DFT-r2SCAN run on InPdGd in P-62m finished: resistivity times mean free path along worst axis = 25.6 ×10⁻¹⁶ Ω m², spin polarisation of current = -4 %
DFT-r2SCAN run on CeNiP2 in I-4m2 finished: resistivity times mean free path along worst axis = 32.5 ×10⁻¹⁶ Ω m²
DFT-r2SCAN run on LaPt2In3 in P6/mmm finished: resistivity times mean free path along worst axis = 14.0 ×10⁻¹⁶ Ω m²
r2SCAN+rVV10 run on Bi5Ag2Sr5 in C2/m finished: resistivity times mean free path along worst axis = 142 ×10⁻¹⁶ Ω m²